DFT results

Within DFT (PBE), B on the C site (site 3 of 6) in NbSi5C6 (P3m1, trigonal) (16.7% B doping) is found to have a DOS near E_F (about ±0.4 eV) of 0.076 states/eV per atom.
the Mn-Fe-Ni compound MnFe2Ni5 (C222, orthorhombic) was studied in DFT (PBEsol), where its DOS near E_F (about ±0.4 eV) equals 1.096 states/eV per atom, its near-E_F spin polarization equals -21.97 % and its highest spin moment of any atom equals 2.781 Bohr magnetons.
Zr on the K site in K-Bi compound KBi2 (I41/amd, tetragonal) (1-in-8 doping, with +3.6% equibiaxial strain parallel to (001)) was studied in RPBE, where its DOS near E_F (about ±0.4 eV) equals 0.484 states/eV per atom.
A neutral S vacancy defect in a sheet of niobium sulfide NbS2 (cell size N_atoms = 36) was studied in DFT (PBE) (remark: doubtful), where its DOS near E_F (about ±0.4 eV) equals 0.549 states/eV per atom.
A neutral Ta vacancy defect (next to 4 Nb and 4 Ta) in ordered Ta0.75Nb0.25 (Fm-3m, cubic) (cell size N_atoms = 32) was studied in DFT (PBEsol), where its DOS near E_F (about ±0.4 eV) equals 1.181 states/eV per atom.
Within vdW-DF, Zn on the Pt site (site 2 of 3) in platinum palladium silicide Pt3PdSi4 (Pm, monoclinic) (1/12 substitution) is found to have a DOS near E_F (about ±0.4 eV) of 0.271 states/eV per atom.
Within DFT (PBE), Au on the Pt site in C15 Pt2Ca (Fd-3m, cubic) (25% Au doping) is found to have a DOS near E_F (about ±0.4 eV) of 0.521 states/eV per atom.
Ti on the Ta site in tantalum chromium aluminum carbide TaCrAlC (P-3m1, trigonal) (25% Ti doping) was studied in MS2 (remark: doubtful: the average over energy may be far from the value at the Fermi level itself, and can even change the other way), where its DOS near E_F (about ±0.4 eV) equals 0.453 states/eV per atom.
Cl on the S site in ordered CdS0.5Se0.5 (R-3m, rhombohedral) (25% Cl doping) was studied in LDA (VWN) (remark: doubtful), where its DOS near E_F (about ±0.4 eV) equals 0.098 states/eV per atom.
Ag (Cmcm, orthorhombic) was studied in DFT (PBE), where its DOS near E_F (about ±0.4 eV) equals 0.276 states/eV per atom, its intraband plasma frequency ω_p (isotropic average) equals 8.894 eV and its directionally averaged resistivity–mean free path product equals 8.670 10⁻¹⁶ Ω m². Experimentally, Ag (Fm-3m) has a plasma energy of 9.1 eV (Drude, interband term separate).
Within DFT (PBEsol), a neutral Zr vacancy defect in Zr-Ag compound ZrAg (R-3m, rhombohedral) (cell size N_atoms = 32) is found to have a DOS near E_F (about ±0.4 eV) of 0.888 states/eV per atom.
Within PW91, Br on the Te site in platinum telluride PtTe (R-3m, rhombohedral) (1-in-14 doping, with +1% equibiaxial strain parallel to (0001)) is found to have a DOS near E_F (about ±0.4 eV) of 0.452 states/eV per atom.
Within DFT (PBE), a neutral Si vacancy defect (site 8 of 9) in Si3C (P3m1, trigonal) (cell size N_atoms = 36) is found to have a DOS near E_F (about ±0.4 eV) of 0.172 states/eV per atom.
Within DFT (PBEsol), the Cu-Sn compound Cu3Sn (P63/mmc, hexagonal) is found to have a DOS near E_F (about ±0.4 eV) of 0.263 states/eV per atom.
Nb2Zr4C3N3 (Pm, monoclinic) was studied in r2SCAN+rVV10, where its DOS near E_F (about ±0.4 eV) equals 0.268 states/eV per atom.
Neutral H in an interstitial position in TaSSe (P63mc, hexagonal) (cell size N_atoms = 24) was studied in PBE+D3(BJ), where its DOS near E_F (about ±0.4 eV) equals 0.527 states/eV per atom.
Neutral antisite Pt on the Rh sublattice in Rh-Pt compound RhPt (P4/mmm, tetragonal) (cell size N_atoms = 32) was studied in DFT (PBE), where its DOS near E_F (about ±0.4 eV) equals 1.644 states/eV per atom.
A neutral Mo vacancy defect in MoSi4C5 (P3m1, trigonal) (cell size N_atoms = 40) was studied in DFT (PBEsol), where its DOS near E_F (about ±0.4 eV) equals 0.177 states/eV per atom.
Si7C (P-43m, cubic) was studied in PBE+D3(BJ), where its DOS near E_F (about ±0.4 eV) equals 0.086 states/eV per atom.
Within r2SCAN+SOC, the zirconium tungsten titanium carbide Zr3WTiC5 (R3m, rhombohedral) is found to have a DOS near E_F (about ±0.4 eV) of 0.222 states/eV per atom.
Within DFT (PBEsol), the hafnium niobium nitride Hf2NbN3 (Cmcm, orthorhombic) (remark: doubtful) is found to have a DOS near E_F (about ±0.4 eV) of 0.367 states/eV per atom.
orthorhombic CuLa2O4 was studied in AM05, where its DOS near E_F (about ±0.4 eV) equals 0.156 states/eV per atom.
Within DFT (PBE), ordered Ta1.5Nb0.5CrN3 (P3, trigonal) is found to have a DOS near E_F (about ±0.4 eV) of 0.331 states/eV per atom and a near-E_F spin polarization of 58.65 %.
Al substituting for Si (site 2 of 4) in Ni3IrSi4 (Pm) (25% Al) was studied in SCAN, where its DOS near E_F (about ±0.4 eV) equals 0.254 states/eV per atom.